Computed values

Q: What does HSE06 give for MgGeP2 [I-42d]?
A: The calculated minimum vertical band gap is 2.125 eV.
Measurements on MgGeP2 (sphalerite, F-43m) find a band gap of 2.0 eV.